Simulation summary

## Ge(100)-(2×1):H,SH (one of each per dimer, SH at the same end of every dimer in a row), band of the S-H stretch of SH bonded to Ge and Hf (one mode per cell) at the reacting site after the step S-H* + HfCl4 → S-HfCl3* + HCl, A_cell = 1.3 nm²
DFT (PBEsol) results
remark: the product may have lower forms
bond length averaged over the stretching bonds: 1.361 Å

## titanium disilicide (TiSi₂) in Fddd, Iᵢ center, minimum-energy configuration, I_Si plus kicked-out Si, I coordination 5 Ti + 10 Si, off-lattice host Si, μ_I from HI (reactant) and H₂ (product)
RPBE on rescaled r2SCAN geometries results
remark: not checked against measurements; the small cell strains the interstitial, raising its energy
energy of solution ΔE_sol (ZPE not included): 5.09 eV
solution energy including r2SCAN zero-point energy: 5.12 eV

## non-crystalline In-Ga oxide of metal composition In:Ga = 1:2, Ga atom (bonded to 5 O; 3.49 Å from the defect) at an O vacancy holding one H (charge +1; as H on metal; the missing O was bonded to 3 Ga; nearest metals Ga at 1.6 Å, Ga at 2.8 Å, Ga at 2.9 Å, In at 3.1 Å and Ga at 3.5 Å)
r2SCAN meta-GGA results
remark: not checked against measurements; a learned potential made the glass; without the cell's charged background, about 0.2 eV higher per unit of positive charge; with the core hole its sign may differ
initial-state Ga 1s core-level binding energy shift relative to the Ga average in the defect-free film: 0.01 eV
initial-state Ga 1s core-level shift (CLS) from the same atom's binding energy in the pristine structure: -0.05 eV

## Al migration in bulk Ir
r2SCAN meta-GGA results
remark: this method missed its lab check
Q (formation + migration): 4.11 eV

## MgF₂(110), reaction Mg(tfac)2* → Mg vacancy + Mg(tfac)2(g) (tfac = trifluoroacetylacetonate) at a top Mg atom (originally bonded to 5 F), A = 1.58 nm² per surface cell
r2SCAN+rVV10 results
remark: not checked against measurements; a state may be metastable
etch product desorption energy: 4.61 eV

## second transition state in the aqueous cleavage of the Ge-Ge bond of Ge(OH)3-GeH3 (a cluster model of germanium) by water (helped by NH3), 3 further explicit waters, etchant at 1 mol/L, associative path; at this point: Ge-Ge breaks
ωB97M-V/SMD//B3LYP-D4 results
Wiberg bond order between the central Ge and the leaving Ge: 0.15
IAO charge on the central Ge atom: 1.72 e
IAO charge q(Ge) of the leaving atom: -0.39 e

## N in a subsurface interstitial site of stepped Ru(10-15), weakest-bound of 5 N_ads per cell (4.9 nm⁻²) taken to its lowest-energy N_sub site ≤ 2.15 Å deep, the rest remaining N_ads
rev-vdW-DF2 results
perpendicular height of nitrogen measured from the outermost atoms of the clean surface: -1.01 Å
d_min(N–Ru): 1.86 Å
distance d_N–N to the nearest neighbouring N of the overlayer: 3.12 Å
Bader charge of the nitrogen atom: -0.92 e

## ScF3(100) at its fivefold site, top Sc atom (originally bonded to 5 F) carrying 1 PEt3, 1.62 nm² cell
r2SCAN+rVV10 results
remark: includes a rearrangement of the surface
Bader atomic charge of Sc: 2.22 e
total Bader charge of the ligands: 0.18 e
outward relaxation of the Sc atom: 0.19 Å
shortest bond distance from the Sc atom to the surface: 2.01 Å
number of unbroken bonds between the Sc atom and the surface: 5

## substitutional Sc impurity at a lattice site 3.7 Å beneath the (100) surface of Rh
r2SCAN+rVV10 on rescaled rev-vdW-DF2 geometries results
remark: the same calculation in rev-vdW-DF2 missed its lab check on pure metals
substitution energy of Sc for Rh relative to bulk Sc and bulk Rh: -1.98 eV

## wurtzite aluminum nitride in P6₃mc, v_{N}–Y_{Al} complex, charge 0, spin 1/2, about Cs symmetry, nucleus: Al with 4 N at 1.88 to 1.93 Å, 4.78 Å from the atom with the most spin
PBEsol on HSE06 geometries results
²⁷Al nuclear quadrupole coupling constant (NQCC): 3.93 MHz
N↑ − N↓ in the atom's Voronoi cell: 0.007 electrons

## gaseous Ni(CO)(N2), name: carbonyl(dinitrogen)nickel
binary-encounter-Bethe (BEB) theory on G0W0 levels//ωB97X-D3(BJ) results
remark: not checked against measurements
total cross section for ionization by electron impact at 50 eV: 9.61 Å²
total cross section for ionization by electron impact at 70 eV: 10.7 Å²
total cross section for ionization by electron impact at 100 eV: 11.2 Å²
total cross section for ionization by electron impact at 200 eV: 10.1 Å²
total cross section for ionization by electron impact at 500 eV: 6.82 Å²
total cross section for ionization by electron impact at 1000 eV: 4.41 Å²

## bismuth-doped Si₃Ge (P-4m2) containing 1.9×10²⁰ cm⁻³ of substitutional Bi_Si (0.521% of that sublattice), ordered alloy, periodic array of neutral dopants, site beside 2 Si and 2 Ge, at the undoped r2SCAN lattice, a competing form, moved to the site beside 4 Si, site symmetry -42m
r2SCAN meta-GGA results
remark: not checked against measurements
energy relative to the preferred form with site symmetry mm2: 0.13 eV
avg. NN bond length at the Bi atom: 2.631 Å
off-centre displacement of bismuth: 0.00 Å

## tantalum carbide (TaC) in Fm-3m, Cd in solid solution, chemical potentials bounded by the elemental phases or spontaneous vacancy formation, competing compounds not considered
optB86b-vdW on r2SCAN geometries results
remark: not checked against measurements
equilibrium activation energy for diffusion by the interstitial mechanism, relative to its most stable site (Ta-rich limit): 10.39 eV
equilibrium activation energy for diffusion by the interstitial mechanism, relative to its most stable site (C-rich limit): 10.99 eV

## AlP:Be (F-43m, [Be] = 1.5×10²¹ cm⁻³, 6.25% of the Al sublattice), periodic neutral impurities, r2SCAN lattice of the undoped host, spin-orbit coupling neglected
TASK on r2SCAN geometries results
remark: not checked against measurements
zone-folding-corrected Fermi velocity ratio v_F(doped)/v_F(undoped band): 1.01
spectral weight of the unfolded band at the Fermi surface: 90 %
beryllium admixture in the band at the Fermi energy: 2.2 %
projected weight of the undoped band on the atom to be replaced, at the Fermi surface: 1.0 %

## monoclinic ZrO2 in P21/c, Ir on Zr's site, net spin 3 μB at charge +2 and 2 μB at charge +1
HISS results
remark: the spin is unsure; this method missed its lab check
(+2/+1) double donor level above the valence band: 1.33 eV
(+2/+1) double donor level below the conduction band: 4.81 eV

## reaction Ni(dmap)2* → Ni(CH3N(CH3)CHCH(CH3)O)(dmap)* + H* on Ni/Si-terminated NiSi(111) precovered with 3.9 CH3 per nm², 1.54 nm² cell, dmap: 1-dimethylamino-2-propoxide
rev-vdW-DF2 results
remark: this method missed its lab check on clean surfaces' barriers; the layer rearranges into a higher form than its reference, and a lower one may exist; the clean surface was searched harder than the layer
change in apparent activation energy relative to the clean surface, both measured from the gas phase: 2.06 eV

## B1 magnesium oxide, N_{O}–N_{O} complex, charge +1, spin 1/2, about D2h symmetry, nucleus: Mg with 4 O at 1.95 to 2.20 Å and 2 N at 1.97 Å, 1.97 Å from the atom with the most spin, mean of 2 alike
PBEsol on HSE06 geometries results
remark: this charge is never the stable one; the isotropic part lacks core polarization
²⁵Mg Fermi contact term a_iso: 2.05 MHz
axial component b of the ²⁵Mg hyperfine tensor (A_∥ = A_iso + 2b): -0.26 MHz

## θ-CuAl₂ (112)[1-10] symmetric tilt grain boundary with W replacing Al, solute coverage of 1.21 nm⁻²
r2SCAN meta-GGA results
remark: may include another fault beside the boundary; a lower structure may exist
d_min(W-Al): 2.69 Å
d_min(W-Cu): 2.76 Å
change in grain boundary normal expansion with respect to the clean boundary: -0.05 Å

## bare anatase TiO2(101), surface Ti atom (bonded to 5 O, and to S of the adsorbate; 0.8 Å below the adsorbate-free surface's top heavy atom) beside intact adsorbed BuSH, coverage 0.86 per nm²
r2SCAN ΔSCF on r2SCAN+rVV10 geometries results
remark: its lab check passed, but had no case like this; less sure for a transition metal in a compound
Ti 2p3/2 binding energy shift relative to the substrate peak: -0.15 eV
initial-state component of the Ti 2p3/2 binding energy shift with respect to the substrate line: -0.24 eV
Ti 2p3/2 core-level shift from the substrate line (final-state part only): 0.09 eV

## H-covered Au(100) at a coverage of 23.8 H atoms/nm², starting from the clean surface, A = 1.34 nm² per surface cell
r2SCAN+rVV10 results
remark: a rebuilt layer, which a real surface needn't reach
⟨q_Bader⟩, added H, CN_Au = 2: -0.05 e
mean H-Au bond length for added H bonded to 2 Au: 1.756 Å

## non-crystalline Ga-Zn oxide of metal composition Ga:Zn = 1:2, O atom (bonded to 1 Ga and 2 Zn; to 1 Ga and 3 Zn without the defect; 1.85 Å from the defect) at an O vacancy (charge +2; the missing O was bonded to 2 Ga and 2 Zn; nearest metals Zn at 2.1 Å, Ga at 2.5 Å, Ga at 2.6 Å, Ga at 2.6 Å and Zn at 2.7 Å)
r2SCAN meta-GGA results
remark: not checked against measurements; a learned potential made the glass; without the cell's charged background, about 0.2 eV higher per unit of positive charge; with the core hole its sign may differ
initial-state O 1s core-level binding energy shift relative to the O average in the defect-free film: -0.15 eV
initial-state O 1s core-level shift (CLS) from the same atom's binding energy in the pristine structure: 0.14 eV

## α-cristobalite SiO2(101) with 4.9 single silanols per nm², reaction O-WF5* + MeOH → O-WF4(OMe)* + HF (co-reactant's ligand exchange; following O-H* + WF6 → O-WF5* + HF; the grafted W is bonded to one O of the surface), 1.63 nm² cell
r2SCAN+rVV10 results
TS bond length of the new W-O bond: 1.99 Å
TS bond length of the new H-O bond: 1.06 Å
TS bond length of the new H-F bond: 1.19 Å
transition-state O-H bond length, shorter of the two bonds broken: 1.15 Å
transition-state O-H bond length, longer of the two bonds broken: 1.44 Å
TS bond length of the scissile W-F bond: 2.15 Å

## conversion of [ReO₃(OH)(H₂O)] to [ReO₃(C₄H₅O₆)(H₂O)] in water with uptake of C₄H₆O₆ and release of H₂O, ligand, in any protonation state: L-tartrate
r2SCAN-D4/SMD//B3LYP-D4 with no outer waters results
remark: not checked against measurements, and ωB97M-V/SMD's mean absolute error on binding constants is 9.3 log units
log K at 25 °C: -1.1

## β-Si3N4(0001) with 6.0 NH2 and 6.0 NH per nm², etch step (*N)2SiF2 + HF(g) + HF(g) → (*N)SiF3 + *NH + HF(g) (HF breaking the Si-N back bond, with a second HF as the proton's relay; once the site has reacted with 1 HF; the site also has a dative bond to *NH2), 1.50 nm² cell
RPBE//r2SCAN+rVV10 results
remark: not checked against measurements; a better way to the gas may need less
desorption energy of the product molecule: 0.24 eV

## perovskite SrTiO3 with 1 Ca for Sr and 1 Zr for Ti in 8 formula units, one quasi-random cell, stress-free, space group P1, pseudocubic axes a ≤ b ≤ c
DFT (PBEsol) results
remark: not checked against measurements
lattice constant a: 3.910 Å
cell length b: 3.911 Å
c: 3.918 Å
volume per formula unit: 59.91 Å³

## amorphous mixed oxide of indium, gallium and zinc in the atomic proportions 1:4:1, Zn atom (neighbours O at 1.96, 1.99, 2.04 and 2.04 Å; nearest metal Ga at 2.66 Å; 2.51 Å from the defect) at interstitial H (charge +1; as a hydroxyl; nearest metals Ga at 2.3 Å, Ga at 2.4 Å, Zn at 2.5 Å, Zn at 2.6 Å and Ga at 3.1 Å)
HSE06 ΔSCF on r2SCAN geometries results
remark: not checked against measurements; a learned potential made the glass; without the cell's charged background, about 0.2 eV higher per unit of positive charge
Zn 2p BE shift vs. mean Zn BE of the defect-free film: 0.06 eV

## gas-phase oxidative-addition pathway from Pt(CH₃)₂(CO) + HI to PtH(CH₃)₂I(CO)
r2SCAN-D4//ωB97X-D3(BJ) results
remark: the same calculation in ωB97M-V missed its lab check on transition metals' reaction enthalpies; a species has a lower, rearranged form
heat of reaction ΔH at 298 K: -84.7 kJ mol⁻¹

## O₃ adsorbed on a bare NiO(100) slab, molecular adsorption, coverage 0.73 nm⁻²
r2SCAN+rVV10 results
remark: the gap nearly closes, so it's sensitive to the cell and method; no Hubbard U
surface deformation energy: 0.75 eV
deformation energy of the adsorbate: 0.44 eV
ΔE_int of the deformed adsorbate and slab: -3.17 eV
ΔE_c,nl on adsorption (nonlocal dispersion term): -0.21 eV
ΔZPE_ads: 0.03 eV
highest harmonic ν̃ of the adsorbate: 1006 cm-1

## MoSi2, step along [1-10] on the (110) surface, C11b structure, unreconstructed, one layer high, from the vicinal (3 3 -2) surface with terraces 11.7 Å wide, third lowest-energy edge termination in PBEsol at midway chemical potentials, whose least coordinated atom is Mo with 5 neighbours, with 1 fewer Si atom per period than the crystal and its terraces would have
RPBE on rescaled PBEsol geometries results
remark: the same calculation in r2SCAN+rVV10 missed its lab check
step formation energy per period at chemical potentials midway between the elemental limits: 1181 meV
formation energy per unit length of step edge (chemical potentials centered between the pure-element bounds): 258.7 meV/Å
E_step per period (Mo-rich, μ_Mo = μ of pure Mo): 832 meV
E_step per period (Si-rich, μ_Si = μ of pure Si): 1531 meV

## non-crystalline Ga-Zn oxide of metal composition Ga:Zn = 2:1, O atom (of a hydroxyl; neighbours Ga at 1.91 Å (which has 5 O), Zn at 1.94 Å (4 O); H at 0.975 Å; 0.97 Å from the defect) at interstitial H (charge +1; as a hydroxyl; nearest metals Zn at 2.3 Å, Ga at 2.4 Å, Ga at 2.9 Å, Zn at 3.0 Å and Ga at 3.1 Å)
HSE06 on r2SCAN geometries results
remark: such values missed their lab check; a learned potential made the glass; includes a lasting rearrangement of the glass
¹⁷O C_Q: 7.42 MHz
quadrupolar asymmetry: 0.65

## scandium- and molybdenum-codoped HfO₂, space group Pbcn (No. 60), cation-site fractions 6.25% Sc and 3.12% Mo, relaxed lattice parameters and positions (zero stress), one Hf₂₉Sc₂MoO₆₄ SQS, no configurational averaging
DFT-LDA results
remark: not checked against measurements
shortest cell edge in the pseudocubic setting: 4.868 Å
second-longest pseudocubic lattice parameter: 5.142 Å
length of the longest pseudocubic cell edge: 5.644 Å

## HCl-dosed clean amorphous HfO₂, 2.5 HCl/nm², recoil ejection of Hf from the surface, single MD trajectory, 19.06 eV outward normal recoil of Hf (5 Hf-O, 2 Hf-Cl surface bonds, depth 1.56 Å below the top atom), cell area 1.19 nm², 0 K
r2SCAN molecular dynamics results
remark: may be off, as the trajectory didn't conserve energy well; a learned potential made the glass
ΔE_pot(t = 131.8 fs): 12.18 eV
ΔE_pot(t = 185.8 fs): 12.57 eV
ΔE_pot(t = 230.8 fs): 13.69 eV
ΔE_pot(t = 263.33 fs): 14.23 eV
ΔE_pot(t = 305.67 fs): 13.15 eV